Calculated properties

formula	space group	functional	result	lab value
SrFe4Am3O12	Pm	HSE06	highest Am on-site moment magnitude within atom-centered spheres 5.38 μ_B; highest Fe on-site moment magnitude within atom-centered spheres 3.96 μ_B	-
La2MnAlS6	P2_1/c	r2SCAN	density-of-states mass of conduction electrons 6.0 m₀; effective DOS N_c (T = 300 K) 3.7e+20 per cm³; splitting between the lowest CB and the next like-spin CB 0.00 eV; m_h* 0.73 m₀; hole density-of-states effective mass 0.77 m₀; N_V (300 K) 1.7e+19 per cm³	-
iron(III) niobate	Pnc2	r2SCAN+U	formation energy from the elements -2.46 eV per atom	-
Mg3MnRh4	Pmmm	r2SCAN	elastic stiffness constant C11 206 GPa; elastic stiffness constant C12 104 GPa; elastic stiffness constant C13 104 GPa; elastic stiffness constant C22 247 GPa; elastic stiffness constant C23 68.5 GPa; elastic stiffness constant C33 242 GPa	-
Ba3Pd4Zn2	C2/m	r2SCAN	hyperbolic bandwidth 0.00 eV; interband ε_2 averaged over 800–2500 nm 28	-
BaSnTeO6	P-31c	r2SCAN	valence-band separation E_v1 − E_v2 0.00 eV	-
EuRhF6	P-1	r2SCAN	μ_Eu 6.03 μ_B; μ_Rh -0.10 μ_B	-
C12H12F3NO3S	P1	r2SCAN+rVV10	elastic stiffness constant C45 1.7 GPa; elastic stiffness constant C46 0.0 GPa; elastic stiffness constant C56 -0.3 GPa	-
ordered ScMg1.5Zn1.5	R3m	r2SCAN	mean atoms-in-molecules (AIM) charge on Sc 1.30 e; mean atoms-in-molecules (AIM) charge on Mg 1.29 e; mean atoms-in-molecules (AIM) charge on Zn -2.16 e	-
NaCePd2In4	Amm2	r2SCAN	NN Pd–In separation 2.74 Å; NN Na–Pd separation 2.86 Å; NN Ce–Pd separation 2.87 Å	-
Ca2Mg6In3	P-62m	r2SCAN	per-atom electron population of the occupied In(5s) states 1.7; occupied In 5s band center relative to the Fermi level -5.46 eV; per-atom electron population of the occupied In(5p) states 3.5; occupied In 5p band center relative to the Fermi level -1.71 eV	-
Ca5Al2Si3O14	C2/c	r2SCAN	average Bader volume of Ca 11.1 Å^3; average Bader volume of Al 3.1 Å^3; average Bader volume of Si 2.6 Å^3; average Bader volume of O 12.9 Å^3	-
Cs2RbHg2F7	I4/mmm	r2SCAN shifted to the HSE06 gap	long-wavelength refractive index 1.60; clamped-ion dielectric permittivity ε(∞) 2.57; n at 589 nm 1.63; birefringence Δn at long wavelengths 0.003; birefringence at 589 nm 0.001; Abbe number V_d 38	-
Mn2Au3	I4/mmm	r2SCAN	absolute value of the spin moment μ_S at the Mn site (SOC included) 4.19 μ_B	-
ZrCo5Ga7	Imm2	r2SCAN	EFG V_zz (Zr) -1.76 ×10²¹ V/m²; EFG asymmetry (Zr) 0.08; magnitude of e²qQ/h at the Zr site 7.51 MHz; highest nuclear quadrupole resonance frequency of zirconium 2.25 MHz	-
pseudobrookite magnesium dititanate	-	r2SCAN	elastic stiffness constant C11 331 GPa; elastic stiffness constant C12 158 GPa; elastic stiffness constant C13 112 GPa; elastic stiffness constant C22 295 GPa; elastic stiffness constant C23 93.7 GPa; elastic stiffness constant C33 269 GPa	-
HfTi5C5	C2/m	r2SCAN	EFG V_zz (Hf) -7.36 ×10²¹ V/m²; EFG asymmetry (Hf) 0.49; magnitude of e²qQ/h at the Hf site 600 MHz; highest nuclear quadrupole resonance frequency of hafnium 125 MHz	-
LaNiAgSi2	P4/nmm	r2SCAN	N(E_F) 0.32 per eV per atom	-
BaLaGe2	Cmcm	r2SCAN	N_5d(E_F) of Ba in states/(eV·Ba atom) 0.26; N_5d(E_F) of La in states/(eV·La atom) 0.36; N_4f(E_F) of La in states/(eV·La atom) 0.051; N_4s(E_F) of Ge in states/(eV·Ge atom) 0.007; N_4p(E_F) of Ge in states/(eV·Ge atom) 0.11	-
Rb2MgMnH6	P-3m1	r2SCAN	density-of-states mass of conduction electrons 3.4 m₀; effective DOS N_c (T = 300 K) 1.6e+20 per cm³; splitting between the lowest CB and the next like-spin CB 0.45 eV; m_h* 11 m₀; hole density-of-states effective mass 13 m₀; N_V (300 K) 1.1e+21 per cm³	-
La4Au5Zn3	Pm	r2SCAN	density of states at the Fermi level with spin-orbit coupling 0.59 per eV per atom	-
Ti3Pd4P4	Pm	r2SCAN	interband imaginary permittivity ε″ at 0.5 eV 32; interband imaginary permittivity ε″ at 0.75 eV 34; interband imaginary permittivity ε″ at 1 eV 36; interband imaginary permittivity ε″ at 1.25 eV 33; interband imaginary permittivity ε″ at 1.5 eV 27; interband imaginary permittivity ε″ at 2 eV 22	-
TiTaNb3	C2/m	r2SCAN	interband imaginary permittivity ε″ at 0.5 eV 166; interband imaginary permittivity ε″ at 0.75 eV 75; interband imaginary permittivity ε″ at 1 eV 40; interband imaginary permittivity ε″ at 1.25 eV 24; interband imaginary permittivity ε″ at 1.5 eV 16; interband imaginary permittivity ε″ at 2 eV 13	-
C15H20Cl2N2Ru	P-1	r2SCAN+rVV10	density-of-states mass of conduction electrons 5.2 m₀; effective DOS N_c (T = 300 K) 3e+20 per cm³; energy difference between the first and second conduction bands 0.11 eV; m_h* 34 m₀; hole density-of-states effective mass 14 m₀; N_V (300 K) 1.3e+21 per cm³	-
Ag2Au4Zn9	P-3m1	r2SCAN	N(E_F) 0.18 per eV per atom	-
Hf3Ru3Ge2Si	P-62m	r2SCAN	bulk modulus B_0 206 GPa	-
SrMgCl4	I41/a	HSE06	calculated minimum direct energy gap 6.70 eV; calculated band gap including spin-orbit coupling 6.69 eV	-
NiRh6Ir	C2/m	r2SCAN	N_3d(E_F) of Ni in states/(eV·Ni atom) 1.30; N_4d(E_F) of Rh in states/(eV·Rh atom) 1.08; N_5d(E_F) of Ir in states/(eV·Ir atom) 0.99	-
ScB9N	R-3m	r2SCAN	small-sphere absorption in water over the 400–700 nm range 7.6 μm²/μm³; small-sphere absorption in water over the 700–1350 nm range 9.4 μm²/μm³	-
lanthanum phosphate	P2_1/c	r2SCAN shifted to the HSE06 gap	refractive index along the b axis at 589 nm 1.74; refractive index n for 589 nm light polarised almost normal to the a–b plane 1.75; refractive index at 589 nm in a direction 5° from the a axis 1.78	refractive index 1.785 (monazite, at 589 nm, least principal value)
Cr3MnB4	Pmm2	r2SCAN	bulk modulus B_0 270 GPa	-
Ge3AsP2	C2/m	r2SCAN+rVV10	mean atoms-in-molecules (AIM) charge on Ge 0.44 e; mean atoms-in-molecules (AIM) charge on As -0.32 e; mean atoms-in-molecules (AIM) charge on P -0.50 e	-